First-principles data

1. BaPtBiO₆ (P3̄1m): r2SCAN density 7.188 g/cm³, mean distance to the nearest neighbour 2.121 Å, lattice constant a 5.454 Å, lattice constant c 11.43 Å
2. ZrTi₂SnTe₈ (P2): r²SCAN+D3(BJ) density 6.153 g/cm³, mean distance to the nearest neighbour 2.798 Å, lattice constant a 6.591 Å, lattice constant b 7.947 Å, lattice constant c 6.835 Å, β of the conventional cell 90.57 °
3. MoRh3Pt4 (I4/mmm): r2SCAN density 16.71 g/cm³, mean distance to the nearest neighbour 2.726 Å, lattice constant a 3.885 Å, lattice constant c 15.60 Å, mean distance from the Rh site to its 12 nearest neighbours 2.758 Å
4. Zr₂PbP (P6₃/mmc): r2SCAN density 7.992 g/cm³, mean distance to the nearest neighbour 2.701 Å, lattice constant a 3.716 Å, lattice constant c 14.62 Å, mean distance from the Pb site to its 6 nearest neighbours 3.108 Å
5. TiZr₂Se₃Te₂S (Cm): r²SCAN+D3(BJ) density 5.300 g/cm³, mean distance to the nearest neighbour 2.627 Å, lattice constant a 14.18 Å, lattice constant b 3.746 Å, lattice constant c 9.389 Å, β of the conventional cell 108.6 °
6. Ti₂TaRu (Ama2): r2SCAN density 9.714 g/cm³, mean distance to the nearest neighbour 2.557 Å, lattice constant a 5.143 Å, lattice constant b 7.318 Å, lattice constant c 6.864 Å, mean distance from the Ru site to its 12 nearest neighbours 2.828 Å
7. Ti₃Mo₅ (Im3̄m): r2SCAN density 8.262 g/cm³, mean distance to the nearest neighbour 2.730 Å, lattice constant a 6.304 Å, mean distance from the Ti site to its 8 nearest neighbours 2.730 Å
8. La₂Pd₃CuSi₄ (P4̄m2): r2SCAN density 7.087 g/cm³, mean distance to the nearest neighbour 2.621 Å, lattice constant a 4.257 Å, lattice constant c 9.997 Å, mean distance from the Si site to its first shell of neighbours 2.470 Å
9. GaSc₂InN₄ (P2/m): PBEsol density 6.161 g/cm³, mean distance to the nearest neighbour 2.211 Å, lattice constant a 5.379 Å, lattice constant b 3.190 Å, lattice constant c 5.518 Å, β of the conventional cell 109.8 °
10. RbSrRhF₆ (F4̄3m): HSE06 density 4.762 g/cm³, mean distance to the nearest neighbour 2.167 Å, lattice constant a 8.163 Å, mean distance from the Sr site to its 12 nearest neighbours 2.887 Å
11. MgMn₂Sn₂O₅ (Cm): PBEsol (remark: not the ground state) density 4.670 g/cm³, mean distance to the nearest neighbour 1.989 Å, lattice constant a 13.75 Å, lattice constant b 3.259 Å, lattice constant c 9.615 Å, β of the conventional cell 131.8 °
12. LaPd₄Al (Cmmm): r2SCAN density 8.996 g/cm³, mean distance to the nearest neighbour 2.667 Å, lattice constant a 5.645 Å, lattice constant b 8.726 Å, lattice constant c 4.434 Å, mean distance from the Al site to its 8 nearest neighbours 2.607 Å
13. Mg₅ZnS₂Te₄ (Cm): r2SCAN density 3.658 g/cm³, mean distance to the nearest neighbour 2.566 Å, lattice constant a 22.37 Å, lattice constant b 4.338 Å, lattice constant c 7.559 Å, β of the conventional cell 109.5 °
14. Ti₂RuNi₂Si₅ (P4mm): r2SCAN density 5.951 g/cm³, mean distance to the nearest neighbour 2.519 Å
15. YFe (P63/mmc): r2SCAN density 5.964 g/cm³, mean distance to the nearest neighbour 2.511 Å, lattice constant a 4.690 Å, lattice constant c 4.232 Å, mean distance from the Fe site to its 2 nearest neighbours 2.116 Å
16. Nb₃Co₄Ge₄ (Immm): r2SCAN density 8.837 g/cm³, mean distance to the nearest neighbour 2.420 Å, lattice constant a 3.762 Å, lattice constant b 6.470 Å, lattice constant c 12.43 Å, mean distance from the Nb site to its first shell of neighbours 2.748 Å
17. AgGaSe₂ (P4̄m2): PBEsol density 5.731 g/cm³, mean distance to the nearest neighbour 2.479 Å; vs experiment: AgGaSe2 (chalcopyrite, I-42d): density 5.7 g/cm³ (298 K)
18. Ba₂Ag₂HfSe₄S (Cm): PBEsol density 6.725 g/cm³, mean distance to the nearest neighbour 2.720 Å, lattice constant a 13.22 Å, lattice constant b 4.047 Å, lattice constant c 10.74 Å, β of the conventional cell 119.1 °
19. Al9Ga3N2 (P-3m1): r2SCAN density 3.665 g/cm³, mean distance to the nearest neighbour 2.306 Å, lattice constant a 5.932 Å, lattice constant c 7.136 Å, mean distance from the Ga site to its first shell of neighbours 2.827 Å
20. Co₃Ru₇ (C2/m): PBEsol density 11.85 g/cm³, mean distance to the nearest neighbour 2.570 Å, lattice constant a 13.26 Å, lattice constant b 3.669 Å, lattice constant c 5.200 Å, β of the conventional cell 101.3 °
21. BaAgAlH₆ (F4̄3m): PBEsol density 4.102 g/cm³, mean distance to the nearest neighbour 1.929 Å, lattice constant a 7.666 Å, mean distance from the Ag site to its 6 nearest neighbours 2.030 Å
22. NiGaF₅ (Immm): r2SCAN density 4.316 g/cm³, mean distance to the nearest neighbour 1.876 Å, lattice constant a 3.651 Å, lattice constant b 6.233 Å, lattice constant c 7.555 Å, mean distance from the Ni site to its 2 nearest neighbours 1.898 Å
23. CaMg₂AgSi (I4mm): PBEsol density 3.428 g/cm³, mean distance to the nearest neighbour 2.712 Å, lattice constant a 4.290 Å, lattice constant c 11.83 Å, mean distance from the Ca site to its 16 nearest neighbours 3.466 Å
24. Ga₄N₂PAs (P3m1), P3m1 chemical order, 20% hetero-pairs: r2SCAN density 5.313 g/cm³, mean distance to the nearest neighbour 2.100 Å, lattice constant a 3.560 Å, lattice constant c 23.50 Å